Simulation summary

crystal  case  functional  remark  result
gaseous SnHPh  name: hydrido(phenyl)tin  ωB97M-V//ωB97X-D3(BJ)  not checked against measurements  EA_adiab 1.19 eV
gaseous TaCl3(O2CH)  name: trichloro(formato)tantalum  ωB97M-V//ωB97X-D3(BJ)  not checked against measurements; a ground state's spin is unsure  EA_adiab 1.74 eV
gaseous Rh(thf)  name: (tetrahydrofuran)rhodium  ωB97M-V//ωB97X-D3(BJ)  not checked against measurements; a ground state's spin is unsure  adiabatic electron affinity (AEA) with the anion as a loose complex of fragments 0.62 eV
gaseous SF5  name: sulfur pentafluoride  PBE0-D3(BJ)//ωB97X-D3(BJ)  this method's mean absolute error is over its lab check's limit  EA_adiab 3.87 eV